- Hf$_{15}$WO$_{32}$ (P1, No. 1): DFT (r2SCAN) E$_{form}$ -3.67 eV/atom